DFT results

Formula & Space group & measured & Theory & ΔEf [eV per atom] \\
\hline
CsErZnTe3 & Cmcm & - & GGA-PBE & -1.10 \\
LaNi12B6 & No. 36 & - & vdW-DF3-opt2 & -0.41 \\
Nd4InSbS9 & No. 96 & - & revPBE & -1.47 \\
α-strontium metasilicate & No. 15 & formation enthalpy = -390.4 kcal/mol (298 K) & vdW-DF-cx & -3.12 \\